DFT results

[r²SCAN] CuSb₂ (Pnnm): 3d-projected local density of states at the Fermi level per eV per copper atom = 0.13, 5s-projected local density of states at the Fermi level per eV per antimony atom = 0.056, 5p-projected local density of states at the Fermi level per eV per antimony atom = 0.47
[r²SCAN] TiNbZn6 (P4/mmm): 3d-projected local density of states at the Fermi level per eV per titanium atom = 1.30, 4d-projected local density of states at the Fermi level per eV per niobium atom = 1.04, 3d-projected local density of states at the Fermi level per eV per zinc atom = 0.012
[r²SCAN] Ir₂MoIn (P4/mmm): 5d-projected local density of states at the Fermi level per eV per iridium atom = 0.39, 4d-projected local density of states at the Fermi level per eV per molybdenum atom = 0.78, 5s-projected local density of states at the Fermi level per eV per indium atom = 0.020, 5p-projected local density of states at the Fermi level per eV per indium atom = 0.14
[r²SCAN] Zr2CoRh (P21/m): 4d-projected local density of states at the Fermi level per eV per zirconium atom = 0.52, 3d-projected local density of states at the Fermi level per eV per cobalt atom = 0.41, 4d-projected local density of states at the Fermi level per eV per rhodium atom = 0.17
[r²SCAN] Ti2V3Al2 (C2/m): 3d-projected local density of states at the Fermi level per eV per titanium atom = 1.21, 3d-projected local density of states at the Fermi level per eV per vanadium atom = 0.66, 3p-projected local density of states at the Fermi level per eV per aluminum atom = 0.15
[r²SCAN] Y₆GeAs₂S₃ (C2/m): 4d-projected local density of states at the Fermi level per eV per yttrium atom = 0.41, 4s-projected local density of states at the Fermi level per eV per germanium atom = 0.002, 4p-projected local density of states at the Fermi level per eV per germanium atom = 0.12, 4s-projected local density of states at the Fermi level per eV per arsenic atom = 0.002, 4p-projected local density of states at the Fermi level per eV per arsenic atom = 0.073, 3p-projected local density of states at the Fermi level per eV per sulfur atom = 0.053
[r²SCAN] Sr₂Ga₂Al₃ (C2/m): 4d-projected local density of states at the Fermi level per eV per strontium atom = 0.44, 4s-projected local density of states at the Fermi level per eV per gallium atom = 0.020, 4p-projected local density of states at the Fermi level per eV per gallium atom = 0.39, 3p-projected local density of states at the Fermi level per eV per aluminum atom = 0.31
[r²SCAN] LaY₂Ni₉ (R-3m): 5d-projected local density of states at the Fermi level per eV per lanthanum atom = 0.43, 4f-projected local density of states at the Fermi level per eV per lanthanum atom = 0.060, 4d-projected local density of states at the Fermi level per eV per yttrium atom = 0.42, 3d-projected local density of states at the Fermi level per eV per nickel atom = 0.76
[r²SCAN] Mo₂IrB₂ (P4/mbm): 4d-projected local density of states at the Fermi level per eV per molybdenum atom = 0.67, 5d-projected local density of states at the Fermi level per eV per iridium atom = 0.35, 2p-projected local density of states at the Fermi level per eV per boron atom = 0.047
[r²SCAN] Pd₃Ga (Cmcm): 4d-projected local density of states at the Fermi level per eV per palladium atom = 0.34, 4s-projected local density of states at the Fermi level per eV per gallium atom = 0.12, 4p-projected local density of states at the Fermi level per eV per gallium atom = 0.28
[r²SCAN] Pd₈GaAs₂ (Immm): 4d-projected local density of states at the Fermi level per eV per palladium atom = 0.25, 4s-projected local density of states at the Fermi level per eV per gallium atom = 0.064, 4p-projected local density of states at the Fermi level per eV per gallium atom = 0.24, 4s-projected local density of states at the Fermi level per eV per arsenic atom = 0.060, 4p-projected local density of states at the Fermi level per eV per arsenic atom = 0.41
[r²SCAN] Sr₄Pd₂Zn (Cm): 4d-projected local density of states at the Fermi level per eV per strontium atom = 0.48, 4d-projected local density of states at the Fermi level per eV per palladium atom = 0.070, 3d-projected local density of states at the Fermi level per eV per zinc atom = 0.004